Q: What does HSE06 on r²SCAN geometries give for an O atom (bonded to 3 Ga; 3.28 Å from the defect) at interstitial H (charge -1; as a hydroxyl; nearest metals Ga at 2.4 Å, In at 2.5 Å, In at 2.6 Å, Ga at 3.1 Å and In at 3.2 Å) in non-crystalline In-Ga oxide of metal composition In:Ga = 1:1 (remark: such values missed their lab check; a learned potential made the glass; metals trap two of the electrons, and in HSE06 such forms are almost never as stable as charge +1; includes a lasting rearrangement of the glass)?
A: The ¹⁷O quadrupolar coupling constant C_Q is 5.19 MHz.

Q: What does r2SCAN give for an O atom (bonded to 1 In and 2 Ga; 3.31 Å from the defect) at interstitial H (charge -1; as a hydroxyl; nearest metals Ga at 2.6 Å, Ga at 2.6 Å, Ga at 2.7 Å, Ga at 2.8 Å and Ga at 3.0 Å) in non-crystalline In-Ga oxide of metal composition In:Ga = 1:5 (remark: such values missed their lab check; a learned potential made the glass; metals trap two of the electrons, and in HSE06 such forms are almost never as stable as charge +1; includes a lasting rearrangement of the glass)?
A: The ¹⁷O quadrupolar coupling constant C_Q is 6.05 MHz and the asymmetry η_Q of the quadrupole coupling tensor is 0.33.

Task: estimate the r2SCAN result for an O atom (bonded to 1 In, 1 Ga and 1 Zn; 3.46 Å from the defect) at an O vacancy (charge 0; the missing O was bonded to 2 Ga; nearest metals Ga at 1.7 Å, Ga at 1.7 Å, Zn at 2.7 Å, Ga at 2.9 Å and Zn at 3.1 Å) in amorphous In-Ga-Zn oxide (In:Ga:Zn = 1:4:1) (remark: such values missed their lab check; a learned potential made the glass).
Answer: ¹⁷O quadrupolar coupling constant C_Q 5.87 MHz and asymmetry η_Q of the quadrupole coupling tensor 0.40

Task: estimate the HSE06 on r²SCAN geometries result for an O atom (bonded to 1 In, 1 Ga and 1 Zn; 2.93 Å from the defect) at an O vacancy holding one H (charge +1; as H on metal; the missing O was bonded to 3 In; nearest metals In at 2.1 Å, In at 2.3 Å, In at 2.5 Å, Zn at 3.4 Å and In at 3.5 Å) in amorphous oxide with a metal composition of In:Ga:Zn = 5:1:6 (remark: such values missed their lab check; a learned potential made the glass).
Answer: ¹⁷O quadrupolar coupling constant C_Q 4.15 MHz